Calculated properties

Task: estimate the DFT (r2SCAN) result for the (100) face of tetragonal Co$_{5}$Ni$_{4}$ (space group I4/mmm, tetragonal) (terminated by half a plane of CoNi$_{2}$, with Co$_{2}$Ni beneath).
Answer: workfunction 4.51 eV

Task: estimate the DFT (r2SCAN) result for the (110) face of L12 TiRh$_{3}$ (terminated by half a plane of Rh, with TiRh beneath).
Answer: workfunction 4.30 eV

Task: estimate the DFT (r2SCAN) result for the (10$\bar{1}$1) face of hexagonal MnPtGa (space group P6$_{3}$/mmc, hexagonal) (Mn-terminated, with Ga beneath).
Answer: workfunction 4.16 eV

Task: estimate the DFT (r2SCAN) result for the (100) face of cubic Rh$_{2}$ZnGe (space group Fm$\bar{3}$m, cubic) (terminated by half a plane of ZnGe, with 2 Rh beneath).
Answer: workfunction 4.30 eV

Task: estimate the DFT (r2SCAN) result for the (111) face of cubic MgGa$_{5}$O$_{8}$ (space group F$\bar{4}$3m, cubic) (Ga-terminated, with 3 O beneath).
Answer: workfunction 3.58 eV

Task: estimate the DFT (r2SCAN) result for the (0001) face of hexagonal Lu$_{2}$CoAl$_{3}$ (space group P6$_{3}$/mmc, hexagonal) (Lu-terminated, with Co beneath).
Answer: workfunction 3.46 eV

Q: What does DFT (r2SCAN) give for the (11$\bar{2}$0) face of hexagonal Ho$_{2}$In (space group P6$_{3}$/mmc, hexagonal) (Ho$_{2}$In-terminated, with Ho$_{2}$In beneath)?
A: The workfunction is 3.43 eV.

Q: What does DFT (r2SCAN) give for the (100) face of orthorhombic MgAlSi (space group Pnma, orthorhombic) (Mg-terminated, with Al beneath)?
A: The workfunction is 3.25 eV.